Calculated properties

ωB97M-V/C-PCM//B3LYP-D4 run on Si-N bond breaking by acid hydrolysis (H3O⁺, aqueous) in the Si(OH)3-NHSi(CH3)3 cluster model of SiCN, 3 additional explicit H₂O, etchant at 1 mol L⁻¹, associative reaction path (remark: this method missed its lab check; the change with temperature is unreliable; ωB97M-V's Si-N barriers are far below those from measured etch rates) finished: log₁₀(k_TST/s⁻¹) per bond (80 °C, [etchant] = 1 M) = 4.8, log₁₀(k_TST/s⁻¹) per bond (160 °C, [etchant] = 1 M) = 4.3
ωB97M-V/C-PCM//B3LYP-D4 run on aqueous cleavage of the Si-N bond of Si(NHSiH3)2F-NHSiH3 (a cluster model of silicon nitride) by HO2⁻ (keeping its O-O bond), 3 additional explicit H₂O, etchant at 1 mol L⁻¹, associative reaction path (remark: this method missed its lab check; the change with temperature is unreliable; ωB97M-V's Si-N barriers are far below those from measured etch rates) finished: log₁₀(k_TST/s⁻¹) per bond (80 °C, [etchant] = 1 M) = 6.2
r²SCAN-D4/SMD//B3LYP-D4 run on the aqueous cleavage of the Ge-Si bond of Ge(SiH3)2F-SiH3 (a cluster model of SiGe) by HF, 3 further explicit waters, etchant at 1 mol/L, associative path (remark: this method missed its lab check; the change with temperature is unreliable; ωB97M-V's barriers for Ge and SiGe are far above those from measured etch rates) finished: log₁₀(k_TST/s⁻¹) per bond (80 °C, [etchant] = 1 M) = -11.0
PBE0-D3(BJ)/SMD//B3LYP-D4 run on cleavage by aqueous HCl of the Zr–N bond in a Zr(OH)3-NHZr(OH)3 cluster modeling the oxidized surface of zirconium nitride, explicit solvation by 3 extra waters, 1 molar etchant in preassociated form, bond from metal to entering group formed first (remark: this method missed its lab check; the change with temperature is unreliable; rough, as its top isn't a saddle; the metal has fewer neighbors than in many solids, so may react far more easily than its film; the metal may hold too few waters; ωB97M-V's barriers on metals are below measured ones; forms with a further bridge, which can be much lower, were left out) finished: common logarithm of the transition-state theory (TST) rate per bond per second with 1 molar pre-associated etchant at 80 °C = 5.0
ωB97M-V/C-PCM//B3LYP-D4 run on Si–N bond-breaking reaction between H3PO4 and Si(NHSiH3)2(NH2)-NHSiH3 (silicon nitride in the cluster approximation) under aqueous conditions, 3 additional explicit H₂O, etchant at 1 mol L⁻¹, associative reaction path (remark: this method missed its lab check; the change with temperature is unreliable; ωB97M-V's Si-N barriers are far below those from measured etch rates) finished: log₁₀(k_TST/s⁻¹) per bond (80 °C, [etchant] = 1 M) = 6.5, log₁₀(k_TST/s⁻¹) per bond (160 °C, [etchant] = 1 M) = 5.5
LC-ωPBE-D3(BJ)/SMD//B3LYP-D4 run on aqueous cleavage of the Si-C bond of Si(OH)3-CH2NH2 (a cluster model of a low-k film, as made or after a plasma) by F⁻, 3 additional explicit H₂O, etchant at 1 mol L⁻¹, associative reaction path (remark: this method missed its lab check; the change with temperature is unreliable) finished: log₁₀(k_TST/s⁻¹) per bond (80 °C, [etchant] = 1 M) = -7.5
ωB97M-V/C-PCM//B3LYP-D4 run on the aqueous oxidation of the Si-Ge bond of SiH2(GeH3)-GeH3 (a cluster model of SiGe) by peracetic acid with HF, 3 further explicit waters, etchant at 1 mol/L, its parts already together, one-step oxidation (remark: this method missed its lab check; the change with temperature is unreliable; ωB97M-V's barriers for Ge and SiGe are far above those from measured etch rates) finished: common logarithm of the transition-state theory (TST) rate per bond per second with 1 molar pre-associated etchant at 80 °C = -7.7
r²SCAN-D4/SMD//B3LYP-D4 run on aqueous cleavage of the Si-Si bond of SiH2-SiH2 in the ring SiH2(SiH2)4 (a cluster model of amorphous silicon) by F⁻, 3 additional explicit H₂O, etchant at 1 mol L⁻¹, associative reaction path (remark: this method missed its lab check; the change with temperature is unreliable) finished: log₁₀(k_TST/s⁻¹) per bond (80 °C, [etchant] = 1 M) = -0.3
PBE0-D3(BJ)/SMD//B3LYP-D4 run on Si–Si bond cleavage in the silicon cluster model Si(OH)3-SiH3 by aqueous HO2⁻ with the O–O bond left intact, 3 additional explicit H₂O, etchant at 1 mol L⁻¹, associative reaction path (remark: this method missed its lab check; the change with temperature is unreliable) finished: log₁₀(k_TST/s⁻¹) per bond (80 °C, [etchant] = 1 M) = 4.8
LC-ωPBE-D3(BJ)/SMD//B3LYP-D4 run on the aqueous cleavage of the Ta-O bond of TaO(OH)2-OTaO(OH)2 (a cluster model of Ta2O5) by NH3, 3 further explicit waters, etchant at 1 mol/L, a path on which the metal first binds the new group (remark: this method missed its lab check; the change with temperature is unreliable; the metal has fewer neighbors than in many solids, so may react far more easily than its film; the metal may hold too few waters; ωB97M-V's barriers on metals are below measured ones; forms with a further bridge, which can be much lower, were left out) finished: log₁₀(k_TST/s⁻¹) per bond (80 °C, [etchant] = 1 M) = 2.1
PBE0-D3(BJ)/SMD//B3LYP-D4 run on HF2⁻-induced splitting of ZrF3-OZr(OH)3 (ZrO2 model cluster) at its Zr–O bond under aqueous conditions, plus 3 explicit H2O, etchant conc. 1 M, route beginning with attachment of the incoming group to the metal (remark: this method missed its lab check; the change with temperature is unreliable; the metal has fewer neighbors than in many solids, so may react far more easily than its film; the metal may hold too few waters; ωB97M-V's barriers on metals are below measured ones; forms with a further bridge, which can be much lower, were left out) finished: log₁₀(k_TST/s⁻¹) per bond (80 °C, [etchant] = 1 M) = 5.3
LC-ωPBE-D3(BJ)/SMD//B3LYP-D4 run on cleavage by aqueous HCl of the Hf–N bond in a Hf(OH)3-NH2 cluster modeling the oxidized surface of hafnium nitride, explicit solvation by 3 extra waters, 1 molar etchant in preassociated form, bond from metal to entering group formed first (remark: this method missed its lab check; the change with temperature is unreliable; the metal has fewer neighbors than in many solids, so may react far more easily than its film; the metal may hold too few waters; ωB97M-V's barriers on metals are below measured ones) finished: common logarithm of the transition-state theory (TST) rate per bond per second with 1 molar pre-associated etchant at 80 °C = 3.3
DLPNO-CCSD(T)/CBS//B3LYP-D4 plus ωB97M-V/SMD solvation run on wet-etch step in which aqueous H3O⁺ breaks the Si-F bond of Si(SiH3)3-F (a model cluster for silicon previously etched with a halogen) by acid hydrolysis, 3 extra explicit H2O, [etchant] = 1 M, direct route, no adduct (remark: this method missed its lab check; the change with temperature is unreliable; a structure keeps a stray imaginary mode; rough, as its top isn't a saddle; probably too high, as the hydronium must stay beside the bond) finished: log₁₀(k_TST/s⁻¹) per bond (80 °C, [etchant] = 1 M) = -3.1, log₁₀(k_TST/s⁻¹) per bond (160 °C, [etchant] = 1 M) = -1.8
r²SCAN-D4/SMD//B3LYP-D4 run on HF2⁻-induced splitting of Si(OH)3-OSiH3 (SiO2 model cluster) at its Si–O bond under aqueous conditions, 4 additional explicit H₂O, etchant at 1 mol L⁻¹, associative reaction path (remark: this method missed its lab check; the change with temperature is unreliable) finished: log₁₀(k_TST/s⁻¹) per bond (80 °C, [etchant] = 1 M) = 4.6
LC-ωPBE-D3(BJ)/SMD//B3LYP-D4 run on oxidation of the Ge-H bond in the SiGe cluster model GeH(SiH3)2-H by aqueous peracetic acid, oxidation in a single elementary step, 1 molar etchant, 3 more waters included explicitly (remark: this method missed its lab check; the change with temperature is unreliable; B3LYP-D4 and ωB97M-V disagree, so the saddle may be misplaced; ωB97M-V's barriers for Ge and SiGe are far above those from measured etch rates) finished: log₁₀(k_TST/s⁻¹) per bond (80 °C, [etchant] = 1 M) = -10.9
ωB97M-V/C-PCM//B3LYP-D4 run on In–O bond cleavage in In(OH)F(H2O)-OIn(OH)2(H2O) (a cluster model of In2O3) by F⁻ in aqueous solution, plus 3 explicit H2O, etchant conc. 1 M, route beginning with attachment of the incoming group to the metal (remark: this method missed its lab check; the change with temperature is unreliable; rough, as its top isn't a saddle; the metal has fewer neighbors than in many solids, so may react far more easily than its film; the metal may hold too few waters; ωB97M-V's barriers on metals are below measured ones; forms with a further bridge, which can be much lower, were left out) finished: log₁₀(k_TST/s⁻¹) per bond (80 °C, [etchant] = 1 M) = 5.8
r²SCAN-D4/SMD//B3LYP-D4 run on H3O⁺-mediated hydrolytic rupture of the Hf–N bond of the oxidized hafnium nitride surface model Hf(OH)3-NH2 in aqueous acid, microsolvated by 3 additional H2O, c(etchant) = 1 mol/L, bond hydrolysis (remark: this method missed its lab check; the change with temperature is unreliable; the metal has fewer neighbors than in many solids, so may react far more easily than its film; the metal may hold too few waters; ωB97M-V's barriers on metals are below measured ones) finished: log₁₀(k_TST/s⁻¹) per bond (80 °C, [etchant] = 1 M) = 6.1, log₁₀(k_TST/s⁻¹) per bond (160 °C, [etchant] = 1 M) = 7.4
ωB97M-V/C-PCM//B3LYP-D4 run on Si–O bond cleavage in SiF3-OSiH3 (SiO2 cluster model) by HF2⁻ and NH4⁺ in aqueous solution, 3 additional explicit water molecules, 1 M preassociated etchant, associative pathway (remark: this method missed its lab check; the change with temperature is unreliable) finished: common logarithm of the transition-state theory (TST) rate per bond per second with 1 molar pre-associated etchant at 80 °C = 7.1
r²SCAN-D4/SMD//B3LYP-D4 run on Si–Ge bond oxidation reaction between SiH2(GeH3)-GeH3 (cluster representation of SiGe) and the aqueous H2O2/HCl system, 3 extra waters included explicitly, relative to the preassociated etchant at 1 M, single-step oxidation path (remark: this method missed its lab check; the change with temperature is unreliable; ωB97M-V's barriers for Ge and SiGe are far above those from measured etch rates) finished: common logarithm of the transition-state theory (TST) rate per bond per second with 1 molar pre-associated etchant at 80 °C = -1.2
ωB97M-V/C-PCM//B3LYP-D4 run on the aqueous cleavage of the Si-Si bond of SiH2(OH)-SiH2PH2 (a cluster model of phosphorus-doped silicon) by water, 3 further explicit waters, in pure water, direct path with no adduct (remark: this method missed its lab check; the change with temperature is unreliable) finished: per-bond log10 TST rate (rate in s⁻¹) in water alone at T = 80 °C = -5.0, per-bond log10 TST rate (rate in s⁻¹) in water alone at T = 160 °C = -3.2
ωB97M-V/C-PCM//B3LYP-D4 run on aqueous reaction in which H2O2 oxidizes SiHF2-H at its Si–H bond, explicit solvation by 3 extra waters, 1 molar etchant, oxidation in more than one elementary step (remark: this method missed its lab check; the change with temperature is unreliable) finished: log₁₀(k_TST/s⁻¹) per bond (80 °C, [etchant] = 1 M) = -1.6
ωB97M-V/C-PCM//B3LYP-D4 run on the aqueous cleavage of the Si-Si bond of SiH2F-SiH3 (a cluster model of silicon) by HF2⁻, 3 further explicit waters, etchant at 1 mol/L, associative path (remark: this method missed its lab check; the change with temperature is unreliable) finished: log₁₀(k_TST/s⁻¹) per bond (80 °C, [etchant] = 1 M) = 1.9
LC-ωPBE-D3(BJ)/SMD//B3LYP-D4 run on oxidation of the Ge–H bond in the Ge cluster model Ge(GeH3)3-H by peracetic acid in aqueous solution, oxidation in a single elementary step, 1 molar etchant, 3 more waters included explicitly (remark: this method missed its lab check; the change with temperature is unreliable; B3LYP-D4 and ωB97M-V disagree, so the saddle may be misplaced; ωB97M-V's barriers for Ge and SiGe are far above those from measured etch rates) finished: log₁₀(k_TST/s⁻¹) per bond (80 °C, [etchant] = 1 M) = -8.5
ωB97M-V/C-PCM//B3LYP-D4 run on aqueous cleavage of the Si-O bond of Si(OH)2-O in the ring Si(OH)2O(Si(OH)2O)3 (a cluster model of SiO2) by acid hydrolysis with H3O⁺, 3 additional explicit H₂O, etchant at 1 mol L⁻¹, associative reaction path (remark: this method missed its lab check; the change with temperature is unreliable; probably too high, as the hydronium must stay beside the bond) finished: log₁₀(k_TST/s⁻¹) per bond (80 °C, [etchant] = 1 M) = -1.1, log₁₀(k_TST/s⁻¹) per bond (160 °C, [etchant] = 1 M) = -0.6
PBE0-D3(BJ)/SMD//B3LYP-D4 run on HF2⁻ attack on Si(OSiH3)3–H (molecular model of native silicon oxide) in water with rupture of the Si–H bond, 3 additional explicit H₂O, etchant at 1 mol L⁻¹, associative reaction path (remark: this method missed its lab check; the change with temperature is unreliable) finished: log₁₀(k_TST/s⁻¹) per bond (80 °C, [etchant] = 1 M) = -2.8
r²SCAN-D4/SMD//B3LYP-D4 run on the aqueous oxidation of the Si-Si bond of SiH2(OH)-SiH2SiH3 (a cluster model of silicon) by HO2⁻, 3 further explicit waters, etchant at 1 mol/L, multistep oxidation (remark: this method missed its lab check; the change with temperature is unreliable) finished: log₁₀(k_TST/s⁻¹) per bond (80 °C, [etchant] = 1 M) = 8.4
PBE0-D3(BJ)/SMD//B3LYP-D4 run on breaking of the Si-N bond by OH⁻(aq) in SiN_x modeled as the cluster Si(NHSiH3)2(OH)-NHSiH3, 3 additional explicit H₂O, etchant at 1 mol L⁻¹, associative reaction path (remark: this method missed its lab check; the change with temperature is unreliable; ωB97M-V's Si-N barriers are far below those from measured etch rates) finished: log₁₀(k_TST/s⁻¹) per bond (80 °C, [etchant] = 1 M) = 2.7
PBE0-D3(BJ)/SMD//B3LYP-D4 run on Si-O hydrolysis aided by F⁻ (aqueous, SiO2 modeled as the cluster Si(OH)2F-OSiH3), 3 additional explicit H₂O, etchant at 1 mol L⁻¹, associative reaction path (remark: this method missed its lab check; the change with temperature is unreliable) finished: log₁₀(k_TST/s⁻¹) per bond (80 °C, [etchant] = 1 M) = 5.0
LC-ωPBE-D3(BJ)/SMD//B3LYP-D4 run on the aqueous cleavage of the Si-O bond of Si(OH)3-OSiF3 (a cluster model of SiO2) by water (helped by H3PO4), 3 further explicit waters, etchant at 1 mol/L, associative path (remark: this method missed its lab check; the change with temperature is unreliable) finished: log₁₀(k_TST/s⁻¹) per bond (80 °C, [etchant] = 1 M) = -1.0, log₁₀(k_TST/s⁻¹) per bond (160 °C, [etchant] = 1 M) = -0.6
ωB97M-V/C-PCM//B3LYP-D4 run on H3PO4-induced splitting of Si(NH2)3-NHBH2 (SiBN model cluster) at its Si–N bond under aqueous conditions, 3 additional explicit H₂O, etchant at 1 mol L⁻¹, associative reaction path (remark: this method missed its lab check; the change with temperature is unreliable; probably overstates the barrier, as another protonated group would leave first; ωB97M-V's Si-N barriers are far below those from measured etch rates) finished: log₁₀(k_TST/s⁻¹) per bond (80 °C, [etchant] = 1 M) = -3.8, log₁₀(k_TST/s⁻¹) per bond (160 °C, [etchant] = 1 M) = -0.7
PBE0-D3(BJ)/SMD//B3LYP-D4 run on the aqueous cleavage of the Si-Sn bond of SiH2(OH)-SnH3 (a cluster model of SiGeSn) by water, 3 further explicit waters, in pure water, direct path with no adduct (remark: this method missed its lab check; the change with temperature is unreliable) finished: per-bond log10 TST rate (rate in s⁻¹) in water alone at T = 80 °C = 3.4, per-bond log10 TST rate (rate in s⁻¹) in water alone at T = 160 °C = 3.7
r²SCAN-D4/SMD//B3LYP-D4 run on H2SO4-induced splitting of Al(OH)2(H2O)-OAl(OH)2(H2O) (Al2O3 model cluster) at its Al–O bond under aqueous conditions, explicit solvation by 3 extra waters, 1 molar etchant in preassociated form, bond from metal to entering group formed first (remark: this method missed its lab check; the change with temperature is unreliable; the metal has fewer neighbors than in many solids, so may react far more easily than its film; the metal may hold too few waters; ωB97M-V's barriers on metals are below measured ones; forms with a further bridge, which can be much lower, were left out) finished: common logarithm of the transition-state theory (TST) rate per bond per second with 1 molar pre-associated etchant at 80 °C = 3.9, common logarithm of the transition-state theory (TST) rate per bond per second with 1 molar pre-associated etchant at 160 °C = 5.2